DFT results

DFT (r2SCAN) gives Hf2Rh9Sn (space group P4/mmm, No. 123) a plasma frequency of 4.63 eV, a rms Fermi velocity of 4.16 ×10⁵ m/s, a resistivity times mean free path of 10.2 ×10⁻¹⁶ Ω m², a lowest plasma frequency of 3.80 eV, a highest plasma frequency of 4.99 eV and a resistivity times mean free path along best axis of 8.89 ×10⁻¹⁶ Ω m².
DFT (r2SCAN) predicts that Cu2Al (space group Cmcm, No. 63) has a plasma frequency of 7.77 eV, a rms Fermi velocity of 10.4 ×10⁵ m/s, a resistivity times mean free path of 8.75 ×10⁻¹⁶ Ω m², a lowest plasma frequency of 7.13 eV, a highest plasma frequency of 8.27 eV and a resistivity times mean free path along best axis of 7.98 ×10⁻¹⁶ Ω m².